According to HISS, a complex of a Ga monovacancy and a F-for-O substitution in β-gallium(III) oxide (on the Ga site with 4 O neighbours at a mean 1.84 Å and the O site with 3 Ga neighbours at a mean 1.91 Å, net spin 1 μB at charge -1 and 0 μB at charge -2, in a metastable form at charge -2) (remark: the host also self-traps holes; such values missed their lab check) has a vertical emission energy if radiative (hole capture at charge -2) of 1.51 eV and a vertical photoionization energy (hole release from charge -1) of 4.34 eV.

According to r²SCAN+rVV10, a single W adatom on Ru(0001) with Sb in a quarter of its top layer (remark: this method missed its lab check on metal adatoms; the adatom is metastable, as it's lower once it enters or rearranges the surface; the program warned about an electronic state; the slab's magnetism may be an artefact; the added element's arrangement is assumed) has an adsorption energy from the free atom (negative if bound) of -5.766 eV.

At the r²SCAN on HSE06 geometries level, Al on B's site next to Al on B's site in h-BN (space group P63/mmc) (at the measured lattice, charge +1, spin 1/2, about C2 symmetry, nucleus: B with 3 N at 1.42 to 1.47 Å, 2.88 Å from the atom with the most spin, mean of 2 alike) (remark: in a test radical the isotropic part was over 25% off the all-electron value) shows an isotropic ¹¹B hyperfine coupling a of -5.40 MHz and an axial ¹¹B hyperfine coupling b (A∥ = a + 2b) of 0.63 MHz.

At the r²SCAN level, a complex of a substitutional Sb atom and a substitutional C atom in diamond-cubic germanium (space group #227) (at the measured lattice, charge +1, C3v symmetry, atom: the defect's C, with 3 Ge and 1 Sb as neighbours) shows a single-atom (Einstein) wavenumber (stiffest axis, with all other atoms held) of 500 cm-1, a single-atom (Einstein) wavenumber (middle axis, with all other atoms held) of 500 cm-1 and a single-atom (Einstein) wavenumber (softest axis, with all other atoms held) of 480 cm-1.

At the DD-r²SCAN level, B on Be's site next to F on O's site in wurtzite BeO (space group P63mc) (in its lowest form at each charge) (remark: not checked against measurements) shows a relaxation volume (charge +1, Fermi level at the valence band top) of 2.8 Å³, a relaxation volume (charge +1, Fermi level at the conduction band bottom) of 11.0 Å³, a slope of the formation energy with tensile biaxial strain in the (001) plane (charge +1, Fermi level at the valence band top) of -52 meV/%, a slope of the formation energy with tensile strain under uniaxial stress along [100] (charge +1, Fermi level at the valence band top, minimum over orientations) of -54 meV/% and a slope of the formation energy with tensile strain under uniaxial stress along [100] (charge +1, Fermi level at the valence band top, maximum over orientations) of 49 meV/%.

At the GGA-PBEsol level, a single C adatom on Pd(100) shows a distance to the nearest Pd atom (at its lowest site) of 1.98 Å, a height above the clean surface's outermost atom (at its lowest site) of 0.12 Å, a Bader charge (at its lowest site) of -0.34 e and a magnitude of its Hirshfeld spin moment (at its lowest site) of 0.00 μB.

At the harmonic transition-state theory on RPBE//rev-vdW-DF2 level, CH3N* → CH3* + N* on Al/Cu-terminated θ-CuAl2(101) (remark: the surface itself rearranges; a lower minimum than the products' lies just after the saddle) shows a log10 of the backward rate constant in s⁻¹ (300 °C, per site at unit coverages) of -8.1.

According to r²SCAN ΔSCF on HSE06 geometries, an O atom (bonded to 2 Si at 1.62 to 1.65 Å with an angle of 122°; 2.3 Å from the defect's centre; 3.0 Å into the amorphous SiO2 from the interface at the Si face (0001) of 4H-SiC) at a Si dangling bond (backed by three O) with added Cl (charge 0; 5.0 Å into the amorphous SiO2 from the interface at the Si face (0001) of 4H-SiC) in a stack of SiO2/4H-SiC structure with polar interfaces (remark: atoms' shifts narrowly missed their lab check; one small model of the interface) has a core-level O 1s binding-energy shift (relative to the mean line inside the amorphous SiO2 without the defect) of 0.03 eV.

According to RPBE on r²SCAN geometries, Ge migration by the vacancy mechanism in TaB2 (space group P6/mmm) (on Ta's site, paired with a vacancy of Ta) (remark: not checked against measurements) has a solute-vacancy binding energy (positive if they attract) of 0.04 eV.

According to r²SCAN, vacancy-assisted Os migration in iridium monosilicide (IrSi) (space group #62) (on Ir's site, paired with a vacancy of Ir, axes b < a < c, rich limits set by the pure elements or spontaneous vacancies, ignoring other compounds) (remark: this method missed its lab check; an upper bound; diffusion in real samples may be far faster) has an activation energy of diffusion with equilibrium vacancies (Ir-rich) of 4.84 eV and an activation energy of diffusion with equilibrium vacancies (Si-rich) of 3.38 eV.

According to LAK on r²SCAN geometries, a Ga atom (neighbours O at 1.83, 1.84 and 1.86 Å; H at 1.60 Å; nearest metal Zn at 2.89 Å; 1.6 Å from the defect) at an O vacancy holding one H (charge +1; as H on metal; the missing O was bonded to 1 Ga and 3 Zn; nearest metals Ga at 1.8 Å, Zn at 2.0 Å, Zn at 2.5 Å, Zn at 2.7 Å and Ga at 3.2 Å) in Ga-Zn-O in the amorphous phase (Ga:Zn at. ratio 1:5) (remark: such values missed their lab check; a learned potential made the glass) has a quadrupole coupling C_Q of ⁷¹Ga of 14.4 MHz and a field-gradient asymmetry η of 0.84.

According to rev-vdW-DF2, the band of the symmetric Mo-F stretch of F bonded to three Mo (one mode per cell) at the reacting site before the step F* + SiF3* → SiF4 (earlier: SiF4 dissociates at its bond to F) on pristine Mo(110) (1.1 nm² cell) (remark: such values missed their lab check in r2SCAN+rVV10) has a harmonic wavenumber of 398 cm-1.

At the r²SCAN+rVV10 level, the reaction Si-C + H2S → Si-SH + H-C of one molecule with one Si-C bond in hydrogenated amorphous silicon carbide (SiC:H) with 42% H (modelled as Si40C44H60) (at one 1.9 Å bond picked for a low transition state, with the attacked Si bonded to 4 C, and the leaving C to 4 Si at angles of 86°, 121° and 122° to the bond) (remark: barely checked against measurements; the glass is a bond-switching model; probably about 0.2 eV too low, to judge by coupled cluster on molecules) shows a transition-state energy (relative to the free gas and the empty glass) of 1.35 eV and an activation barrier (from the molecule's lowest state beside the bond) of 1.05 eV.

According to collision-limit rate theory on ωB97M-V//ωB97X-D3(BJ), the gas-phase protolysis In(OH)F2 + H2O → In(OH)2F + HF (remark: this method missed its lab check on rates; no saddle was found, and the real rate may be far lower) has a log10 of an upper bound on the rate constant in cm³ molecule⁻¹ s⁻¹ (100 °C, high-pressure limit) of -13.2, a log10 of an upper bound on the rate constant in cm³ molecule⁻¹ s⁻¹ (200 °C, high-pressure limit) of -12.4, a log10 of an upper bound on the rate constant in cm³ molecule⁻¹ s⁻¹ (300 °C, high-pressure limit) of -11.9 and a log10 of an upper bound on the rate constant in cm³ molecule⁻¹ s⁻¹ (400 °C, high-pressure limit) of -11.6.

According to dielectric-dependent r²SCAN hybrid on r²SCAN geometries, S_Sb substitutional defect at a 30° Shockley partial with Ga core in gallium antimonide (GaSb) (space group #216) (Burgers vector 1/6⟨112⟩, line along ⟨110⟩, glide plane (111), core structure: glide set, with its core atoms paired along the line, one defect per 17.3 Å of line) (remark: the same calculation in r2SCAN missed its lab check in Si; includes the potential of a charged line, which depends on the cell; an electronic state is unsure) has a binding energy to the dislocation (positive if they attract, charge +1) of 0.49 eV.

According to r²SCAN molecular dynamics, the recoil ejection of N from the surface of initially bare Cu(111), then modified (added N: 13.7 per nm²) (kick along the outward normal to the N atom, which has 4 N-Cu bonds to the surface and is outermost, 0.66 nm² cell at 0 K, one trajectory after a recoil of 6.271 eV) (remark: may be off, as the trajectory didn't conserve energy well) has a magnetic moment within the N's atomic spheres (at 93.74 fs) of 1.91 μB.

At the r²SCAN on r²SCAN+rVV10 geometries level, a C atom (bonded to O and Ni, and to Si of the surface) of intact adsorbed Ni(CO)4 on pristine NiSi(010) in the Pnma setting with b as the smallest lattice parameter (coverage 0.89 per nm²) (remark: the thin slab distorts; the surface is metastable, as it has a lower form; partly dissociated, with a bond stretched by over 18%; at best metastable, as a reacted form is lower) shows a Bader charge of C (ground state) of 0.49 e, a Bader charge of C (with the core hole, counting its charge) of -0.16 e and an adsorbate's gain of Bader electrons with the core hole (which overstates the charge transfer) of 1.06.

At the HSE level, a W-for-Ti substitution in rutile titanium dioxide (net spin 1 μB at charge +1 and 2 μB at charge 0) (remark: depends on the cell's size; the host also self-traps holes; from an extrapolated curve; such barriers missed their lab check, and real ones can be far lower) shows a classical capture barrier from the configuration-coordinate curves (hole capture at charge 0) of 1.32 eV and a Marcus capture barrier (hole capture at charge 0) of 1.36 eV.

At the PBEsol on r²SCAN geometries level, vacancy-assisted Pd migration in purple plague (AuAl2) (space group #225) (on Al's site, paired with a vacancy of Al) (remark: not checked against measurements) shows a solute-vacancy binding energy (positive if they attract) of 0.47 eV.

At the r²SCAN level, a Ga atom (with a share of the trapped electrons; neighbours O at 1.86, 1.93 and 1.94 Å; nearest metal Ga at 2.49 Å; 3.1 Å from the defect) at interstitial H (charge -1; as a hydroxyl; nearest metals In at 2.3 Å, Ga at 2.5 Å, Ga at 2.6 Å, Ga at 2.7 Å and Zn at 3.0 Å) in non-crystalline In–Ga–Zn oxide with [In]:[Ga]:[Zn] = 2:3:1 (remark: such values missed their lab check; a learned potential made the glass; metals trap two of the electrons, and in HSE06 such forms are almost never as stable as charge +1; includes a lasting rearrangement of the glass) shows a quadrupole coupling C_Q of ⁷¹Ga of -24.0 MHz and a field-gradient asymmetry η of 0.70.

At the HSE level, O-vacancy defect near the interface of an amorphous HfO2 film on amorphous In2O3 (1.0 Å into the amorphous HfO2 from interface 1, at a site bonded to 3 Hf + 1 In) (remark: one site in one model) shows a net spin moment (charge state +2) of 0.00 μB and a shortest distance across the vacancy, Hf-Hf (charge state +2) of 3.49 Å.

According to RPBE//rev-vdW-DF2, the reaction Rh(CH2CHCHCH2)* + O* → Rh(CH2CHCHCH)* + OH* on Rh(100) (remark: this method puts whole depositions too far uphill) has a reaction energy (each species adsorbed separately) of -0.03 eV.

According to binary-encounter-Bethe (BEB) theory on G0W0 levels//ωB97X-D3(BJ), gaseous SiH2(NEt2) (name: (diethylamido)dihydridosilicon) (remark: not checked against measurements) has a total electron-impact ionization cross section at 8 eV of 0.135 Å², a total electron-impact ionization cross section at 10 eV of 0.558 Å², a total electron-impact ionization cross section at 12 eV of 1.15 Å², a total electron-impact ionization cross section at 15 eV of 3.03 Å², a total electron-impact ionization cross section at 20 eV of 7.25 Å² and a total electron-impact ionization cross section at 30 eV of 13.3 Å².

According to r²SCAN+rVV10, polar orthorhombic ZrO2 doped with 3.12% Sr (cation-site basis) with both compensating (1.56%) and uncompensated (3.12%) vacancies on the O sites (stress-free, one quasi-random Zr31SrO61 cell) has a mean Bader charge of Sr of 1.59 e, a mean Bader charge of Zr of 2.60 e and a mean Bader charge of O of -1.35 e.

According to r²SCAN, the recoil ejection of AlF3 from the surface of fluorinated α-Al2O3(0001) with 15.3 bridging F per nm² (kick along the outward normal to the group AlF3 as a whole with ligands that it shared with its neighbours, which has 3 Al-O and 3 F-Al bonds to the surface and whose Al lies 0.84 Å below the highest atom, 1.37 nm² cell at 0 K) has a mean length of its Al-O bonds to the surface (before the kick) of 1.92 Å, a mean length of its F-Al bonds to the surface (before the kick) of 1.84 Å, a mean Al-F bond length within the group (before the kick) of 1.76 Å, a total Bader charge of the group (before the kick) of -0.06 e, a Bader charge of the kicked Al (before the kick) of 2.52 e and a mean Bader charge of the Al bonded to it (before the kick) of 2.53 e.

At the RPBE//r²SCAN+rVV10 level, the reaction H2 → H* + H* (dissociative adsorption) on unpassivated RuO2(110) surface (1.18 nm² cell) (remark: r2SCAN+rVV10 missed its lab check on barriers; its electronic state is in doubt; r2SCAN+rVV10's magnetism here may be an artefact) shows an activation barrier (from the adsorbed state) of 0.40 eV, a transition-state energy (relative to the separated reactants) of 0.22 eV and a reverse barrier of 0.88 eV.

At the G0W0@ωB97X-D3(BJ)//ωB97X-D3(BJ) level, gaseous TeMe(SMe) (name: (methanethiolato)(methyl)tellurium) (remark: not checked against measurements) shows a binding energy of occupied level 2 (counted from the highest, with levels of like energy grouped) of 9.0 eV, a binding energy of occupied level 3 (counted from the highest, with levels of like energy grouped) of 10.5 eV, a binding energy of occupied level 4 (counted from the highest, with levels of like energy grouped) of 11.5 eV, a binding energy of occupied level 5 (counted from the highest, with levels of like energy grouped) of 12.9 eV, a binding energy of occupied level 6 (counted from the highest, with levels of like energy grouped) of 14.7 eV and a binding energy of occupied level 7 (counted from the highest, with levels of like energy grouped) of 15.1 eV.

According to ωB97M-V//ωB97X-D3(BJ), the gas-phase silylation W((CH3)3CN)2(N(CH3)2)2 + Si2H6 → W((CH3)3CN)2(N(CH3)2)(SiH3) + SiH3N(CH3)2 (remark: not checked against measurements) has an activation enthalpy at 298 K (from separated reactants, singlet path) of 73.5 kJ/mol.

According to PBE0-D3(BJ)//ωB97X-D3(BJ), the gas-phase dissociative electron attachment e⁻ + YH(NMe2)2 → Y(NMe2)2 + H⁻ (remark: not checked against measurements) has a thermochemical threshold energy at 0 K of 2.32 eV.

According to optB86b-vdW on r²SCAN geometries, vacancy-assisted Ca migration in nickel monoaluminide (NiAl) (space group #221) (starting from Ca on Ni's site and a vacancy of Ni, whose lowest pair has Ca moved to Al's site) (remark: not checked against measurements; may not be converged with the cell's size; the host rearranges differently round the pair and the lone vacancy) has a solute-vacancy binding energy (positive if they attract) of 0.16 eV.

According to r²SCAN+rVV10, a free-standing (001) film of 6 cation layers cut from monoclinic (P21/c) ZrO2 (2×1 cell, bare, doped with 1 Al for Zr and 1 F for O per 54 Å² cell, dopants in the middle layers) (remark: not checked against measurements; the k-mesh can miss a band edge) has an ionisation energy (face with the higher vacuum level) of 8.17 eV, an ionisation energy (face with the lower vacuum level) of 8.05 eV, an electron affinity (face with the higher vacuum level) of 3.96 eV, an electron affinity (face with the lower vacuum level) of 3.84 eV and a calculated band gap (counting any surface states) of 4.2 eV.

According to r²SCAN, interfacial La at coincident Cu(111)/Ru(0001) (substituting on the most open Cu site, one solute atom per 0.72 nm², matched at 13:12 surface cells, rotated by 16.1°, Ru strained by -2.7% and -2.7%) (remark: not checked against measurements; an idealized interface, with no sites tried inside the Ru) has a segregation energy from a substitutional site in bulk Cu (negative if bound) of -1.19 eV.